Computed values

bare tungsten(110), reaction Mo(NtBu)2(NMe2)2 → Mo(NtBu)(NMe2)2* + NtBu* (Mo(NtBu)2(NMe2)2 = bis(tert-butylimido)bis(dimethylamido)molybdenum) at a full inhibitor layer of butanal (bound by butanal → C4H7O* + ½ H2; 4.0 per nm²), less one molecule per cell,, 1.48 nm² cell by optB88-vdW//r2SCAN+rVV10 (remark: not checked against measurements; a product has no bond to the surface, and might desorb) => reaction energy from the separated reactants to the adsorbed products 0.03 eV
Rh(CH3C(O)CHC(CH2)O)(acac)* → Rh(acac)* + CH3C(O)CHC(CH2)O* on the Rh(211) surface, acac: acetylacetonate by r2SCAN+rVV10//rev-vdW-DF2 (remark: this method puts whole depositions too far uphill; the slab's lower magnetic state isn't used) => ΔE_r (each adsorbed species calculated separately) -0.20 eV
surface reaction TiF4(ads) + AlH2(ads) → AlH2F(ads) + TiF3(ads) on Al-terminated Al3Ti(110) by rev-vdW-DF2 (remark: this method puts whole depositions too far uphill) => ΔE_r (each adsorbed species calculated separately) 0.43 eV
surface step CH2CCH2* + O* → CH2CCH* + OH* on the (0001) face of ruthenium by RPBE//rev-vdW-DF2 (remark: not checked against measurements) => ΔE_r (each adsorbed species calculated separately) 0.23 eV
surface step CH2CH* + O* → CH2C* + OH* on the (111) face of platinum by optB88-vdW//rev-vdW-DF2 (remark: not checked against measurements) => ΔE_r (each adsorbed species calculated separately) -0.16 eV
4H-SiC(0001) with each outermost Si atom capped by a single OH, reaction OH* + BuSH → SBu* + H2O (BuSH = butanethiol), 0.98 nm² cell by r2SCAN+rVV10 (remark: not checked against measurements; on the hexagonally stacked one of this polytype's two terraces) => reaction energy from the separated reactants to the adsorbed products 0.51 eV, reaction energy to the fully separated products, referenced to the separated reactants 0.86 eV, E_des of the gaseous product 0.35 eV
Al2O3 in non-crystalline form, reaction Al-O + H2O → Al-OH + H-O of one molecule with one Al-O bond, at one 1.72 Å bond picked for a low transition state, with the attacked Al bonded to 4 O, and the leaving O to 3 Al at angles of 127° and 148° to the bond by r2SCAN on r2SCAN+rVV10 geometries (remark: the same calculation in r2SCAN+rVV10 missed its lab check on reaction energies; a learned potential made the glass; other bonds change too; the search is unsure in glasses with a metal; the attacked bond doesn't fully break; includes a lasting rearrangement of the glass) => reaction energy relative to the gas-phase molecule and the pristine glass (negative = exothermic) -0.78 eV
OH-terminated amorphous HfO2 (6.7 OH nm⁻²), reaction HfCp2Me2 → Hf(C5H5)2Me* + Me* (HfCp2Me2 = bis(cyclopentadienyl)dimethylhafnium), 1.19 nm² cell by HSE06-D3(BJ)//r2SCAN+rVV10 (remark: not checked against measurements; one patch of a glass that a learned potential made) => reaction energy from the separated reactants to the adsorbed products -1.24 eV
CH3N(CH)CH2CH2N(CH3)CH3* dissociation to CH3N(C)CH2CH2N(CH3)CH3* + H* on the NiAl(110) surface exposing both Al and Ni by r2SCAN+rVV10//rev-vdW-DF2 (remark: not checked against measurements) => ΔE_r (each adsorbed species calculated separately) -0.17 eV
the reaction Al(C2H5)3F* → Al(C2H5)2F* + C2H5* on Al-terminated Al3Ta(110) by r2SCAN+rVV10//rev-vdW-DF2 (remark: this method puts whole depositions too far uphill) => ΔE_r (each adsorbed species calculated separately) -0.53 eV
the reaction (Cp)* → CHCHCHCHCH* on Mo(110) by optB88-vdW//rev-vdW-DF2 (remark: not checked against measurements) => ΔE_r (each adsorbed species calculated separately) -0.52 eV
Hf(NH)Cl* dissociation to HfNCl* + H* on the HfN(100) surface exposing both Hf and N by rev-vdW-DF2 (remark: this method puts whole depositions too far uphill; the program warned about an electronic state) => ΔE_r (each adsorbed species calculated separately) 0.51 eV
the reaction Al(CH3CH(CH2)CH3)3Cl* → Al(CH3CH(CH2)CH3)3* + Cl* on Al-terminated γ-TiAl(110) by r2SCAN+rVV10//rev-vdW-DF2 (remark: this method puts whole depositions too far uphill; the slab's lower magnetic state isn't used) => ΔE_r (each adsorbed species calculated separately) 0.10 eV
Br-terminated Si(100)-(2×1), one Br per dimer atom, etch step (*Si)2SiBr2 + Br(g) → (*Si)SiBr3 + *Si• (Br• breaking the Si-Si back bond; once the site has reacted with 1 Br2), 1.18 nm² cell by HSE06-D3(BJ)//r2SCAN+rVV10 with a ωB97M-V cluster correction (remark: not checked against measurements; includes the strain of a crowded layer; one ligand starts as a bridge to another atom; other bonds change too; without the halogen atom's spin-orbit coupling) => E(product) − E(separated reactants) -0.55 eV
the reaction Al(CH2CHCH2)I* → Al(CH2CHCH2)* + I* on Al/Ir-terminated IrAl(110) by r2SCAN+rVV10//rev-vdW-DF2 (remark: this method puts whole depositions too far uphill) => ΔE_r (each adsorbed species calculated separately) -0.10 eV
OH-terminated amorphous InGaZnO4 (6.9 OH nm⁻²), reaction BuSH → SBu* + H* (by S-H scission; BuSH = butanethiol), 1.16 nm² cell by rev-vdW-DF2//r2SCAN+rVV10 (remark: not checked against measurements; one patch of a glass that a learned potential made; the slab has a lower form) => reaction energy from the separated reactants to the adsorbed products -1.63 eV
bond scission in Mo(NH)(CO)* to give Mo(NH)* and CO* on a β-Mo2N(001) slab terminated by Mo and N atoms by RPBE//rev-vdW-DF2 (remark: this method puts whole depositions too far uphill; the program warned about an electronic state) => ΔE_r (each adsorbed species calculated separately) 0.35 eV
reaction Cu(cyclo[CCHCHCHCH])* → Cu* + cyclo[CCHCHCHCH]* on Al-terminated θ-CuAl2(001) by RPBE//rev-vdW-DF2 (remark: this method puts whole depositions too far uphill; the surface itself rearranges) => ΔE_r (each adsorbed species calculated separately) -0.07 eV
MoH(ads) + H(ads) → Mo(ads) + H2(ads) on Si-terminated tetragonal MoSi2(112) by RPBE//rev-vdW-DF2 (remark: this method puts whole depositions too far uphill) => ΔE_r (each adsorbed species calculated separately) 0.80 eV
SiClCH3(a) → CH3(a) + SiCl(a) on the copper (111) surface by RPBE//rev-vdW-DF2 (remark: not checked against measurements) => ΔE_r (each adsorbed species calculated separately) 0.97 eV
F-doped silicon oxide (SiOF) with 7 at.% F (amorphous Si36F8O68 model), reaction Si-F + NH3 → Si-NH2 + HF of one molecule with one Si-F bond, at one 1.58 Å bond picked as typical, with the attacked Si bonded to F at 1.58, O at 1.60, O at 1.61 and O at 1.61 Å, and the leaving F to 1 Si by PBE0-D3(BJ) on r2SCAN+rVV10 geometries (remark: the same calculation in r2SCAN+rVV10 missed its lab check on reaction energies; the glass is a bond-switching model) => ΔE_rxn (vs. free molecule + empty glass, by-product removed to the gas phase, negative = favourable) 0.69 eV
splitting of chemisorbed Ir(CH2CHCH) into a iridium adatom and adsorbed CH2CHCH on Ir(211) by optB88-vdW//rev-vdW-DF2 (remark: this method puts whole depositions too far uphill) => ΔE_r (each adsorbed species calculated separately) 0.03 eV
OH-terminated amorphous Ta2O5 (4.7 OH nm⁻²), reaction [C5H7O2]* + HfCl4 → Cl* + [C5H7O2]HfCl3* at a full inhibitor layer of acetylacetone (enol) (bound by Hacac + OH* → C5H7O2* + H2O; 3.1 per nm²), less one molecule per cell,, 1.27 nm² cell by rev-vdW-DF2//r2SCAN+rVV10 (remark: not checked against measurements; one patch of a glass that a learned potential made; the slab has a lower form) => reaction energy from the separated reactants to the adsorbed products -0.62 eV
the reaction cyclo[CH(SiCl2)CHCHCHCH]* → cyclo[CH(SiCl)CHCHCHCH]* + Cl* on Si-terminated TiSi(210) (axes b < c < a) by RPBE//rev-vdW-DF2 (remark: not checked against measurements) => ΔE_r (each adsorbed species calculated separately) -0.20 eV